Crystal & Symmetry & System & Theory & Cubic forces at classical thermal displacements percent of harmonic & Four phonon percent of heat carrying phonons scattering & Tunnelling percent of conductivity \\
\hline
rhombohedral Ba₆N₂Te₃ & #167 & at 300 K & r2SCAN+rVV10 & 18 & 8 & 21 \\
cubic La₂ZnSe₄ & #227 & at 300 K & r2SCAN+rVV10 & 23 & 18 & 12 \\
monoclinic PbAs₂O₄ & #14 & at 300 K & DFT-r2SCAN & 16 & 15 & 16 \\
cubic CaGa₂O₄ & #227 & at 300 K & DFT-r2SCAN & 15 & 4 & 14 \\